Simulation summary

SrAu5Al2 (space group Immm)
functional: DFT-r2SCAN
strontium electric field gradient (V<sub>zz</sub>): -3.57 ×10²¹ V/m²
Sr-site field-gradient asymmetry parameter: 0.99
Sr quadrupolar coupling constant C<sub>Q</sub> (absolute value): 26.3 MHz
highest nuclear quadrupole resonance frequency of strontium: 4.02 MHz
aluminum electric field gradient (V<sub>zz</sub>): 2.74 ×10²¹ V/m²
Al-site field-gradient asymmetry parameter: 0.61

tetragonal VNiIrGa (space group I-4m2)
functional: DFT-r2SCAN
3d orbital population per V atom (occupied states): 3.9
centroid of the occupied V 3d PDOS (E<sub>F</sub> = 0): -2.51 eV
3d orbital population per Ni atom (occupied states): 8.8
centroid of the occupied Ni 3d PDOS (E<sub>F</sub> = 0): -2.36 eV
5d orbital population per Ir atom (occupied states): 8.0
centroid of the occupied Ir 5d PDOS (E<sub>F</sub> = 0): -3.76 eV

tetragonal Na<sub>2</sub>NpBr<sub>6</sub> (space group P4<sub>2</sub>/mnm)
functional: r²SCAN+rVV10
volume per atom: 32.5 Å³ per atom

rhombohedral NaTl<sub>2</sub>U<sub>3</sub>Se<sub>8</sub> (space group R3m)
functional: r²SCAN+rVV10
Tl 6s projected DOS at the Fermi level (states/eV per Tl atom): 0.006
Tl 6p projected DOS at the Fermi level (states/eV per Tl atom): 0.007
U 6d projected DOS at the Fermi level (states/eV per U atom): 0.044
U 5f projected DOS at the Fermi level (states/eV per U atom): 0.50
Se 4p projected DOS at the Fermi level (states/eV per Se atom): 0.022

orthorhombic Na<sub>2</sub>PtTe<sub>2</sub> (space group Cmc2<sub>1</sub>)
functional: r²SCAN+rVV10
electron density-of-states effective mass: 2.0 m_0
electron effective density of states (Nc) at room temperature: 7.3e+19 cm^-3
CB1–CB2 separation: 0.23 eV
m<sub>h</sub>*: 0.93 m_0
hole DOS effective mass: 1.1 m_0
effective density of states in the valence band at room temperature: 2.9e+19 cm^-3

monoclinic InRuO<sub>4</sub> (space group P2/c)
functional: DFT-r2SCAN
magnetic moment per atom: 0.00 μB/atom

orthorhombic CoNiB<sub>2</sub> (space group Amm2)
functional: DFT-r2SCAN
CIE L*: 79
a* value: -4
b* coordinate in CIELAB colour space: 6
CIE 1976 a,b chroma: 7

monoclinic TlSnBr<sub>5</sub> (space group C2/c)
functional: r²SCAN+rVV10
hull distance: 58 meV atom⁻¹
E<sub>coh</sub>: 2.67 eV/atom
mass per unit volume: 5.16 g/cm³
ΔE<sub>f</sub> with SOC: -0.756 eV/atom